HSE gives rhombohedral Li$_{3}$WO$_{3}$H$_{3}$ (R3) a V/N of 10.1 Å3/atom. GGA-PBEsol predicts that Ti5In2 (C2/m) has an electronic DOS in a window of about ±0.2 eV centered on the Fermi energy of 1.054 states/eV per atom. TPSS gives zeta′-Au$_{5}$Sn (biaxially strained by -4.5% in the (11$\bar{2}$0) plane, cell otherwise fixed) an electronic DOS in a window of about ±0.2 eV centered on the Fermi energy of 0.263 states/eV per atom. GGA-PBEsol gives tetragonal Nb$_{4}$TaC$_{5}$ (niobium tantalum carbide) (I4/m) an electronic DOS in a window of about ±0.2 eV centered on the Fermi energy of 0.355 states/eV per atom. PBEsol+DMFT gives Lu2WMo (P4mm) a max. long-lived d moment (PM state) of 0.094 μB, a largest instantaneous d-electron local moment of 1.735 μB and a quasiparticle mass enhancement factor m*/m$_{b}$ of 1.027. HSE predicts that tetragonal Hg$_{7}$Cu intermetallic (I4/mmm) has a formation enthalpy of 0.11 eV atom⁻¹. r²SCAN+rVV10 gives Sc2MnPt9 (I4/mmm) (I4/mmm order with 67% unlike pairs) (remark: not the ground state) a net magnetic moment μ of 0.41 μ_B/atom. r²SCAN predicts that Mn2FeCoC4 (I-4) (remark: doubtful: it includes the strain energy of another functional's geometry) has a formation enthalpy of 0.52 eV atom⁻¹. GGA-PBEsol predicts that hexagonal Y$_{8}$Pd intermetallic (P$\bar{6}$2m) has an electronic DOS in a window of about ±0.2 eV centered on the Fermi energy of 1.276 states/eV per atom. r²SCAN predicts that rhombohedral V$_{3}$Ta$_{4}$ intermetallic (R$\bar{3}$) has an electronic DOS in a window of about ±0.4 eV centered on the Fermi energy of 1.488 states/eV per atom. DFT-LDA predicts that Mo2N (I41/amd) has an electronic DOS in a window of about ±0.2 eV centered on the Fermi energy of 0.711 states/eV per atom. r²SCAN gives tetragonal TiSnS$_{4}$ (titanium tin sulfide) (P$\bar{4}$m2) a reciprocal of the direction-averaged inverse hole effective mass of 0.616 m₀.